Simulation summary

When the Al$_{19}$Ti$_{3}$Zr$_{2}$Sc$_{4}$(1 0 0) surface [Pmmm, #47] is calculated with r2SCAN, the specific surface energy is 1.6 J m-2.